DFT results

Calculations on PdBe5 (space group F-43m) with r2SCAN meta-GGA yield a net magnetic moment of 0.0 μB/atom. With PBEsol+DMFT at 600 K, paramagnetic, we obtain for Pr2Mn2O3Se2 (space group I4/mmm) (remark: 4f moments left out; 4f levels left out) a largest instantaneous local moment along one axis by DMFT of 4.78 μB, a paramagnet's largest lasting local moment along one axis by DMFT of 4.8 μB and a gap of the paramagnet by DMFT of 3.1 eV. With HSE06 hybrid DFT, we obtain for SnGeTe2 (space group R3m) a theoretical least direct gap of 0.76 eV. With r2SCAN+U, we obtain for Rb2FeI3Br (space group P21) a formation energy of -1.2 eV/atom.